DFT results

| Compound | Space group | Functional | Result |
|---|---|---|---|
| Ta14WSn | Cmmm | r2SCAN meta-GGA | field gradient Vzz (W) 25.2 ×10²¹ V/m²; field gradient's asymmetry (W) 0.19; field gradient Vzz (Sn) 4.56 ×10²¹ V/m²; field gradient's asymmetry (Sn) 0.96 |
| monoclinic BaCuPuO5 | C2/c, #15 | r2SCAN+U | energy of formation -2.31 eV per atom |
| monoclinic K3YPu2Te6 | C2/m, #12 | r2SCAN+rVV10 shifted to the HSE06 gap | refractive index at 589 nm (perpendicular to the ab plane) 2.38; refractive index at 589 nm (along a) 2.72; refractive index at 589 nm (along b) 2.81 |
| orthorhombic Y3Ni5Si | Imma, #74 | r2SCAN meta-GGA | states at the Fermi level 0.58 per eV per atom |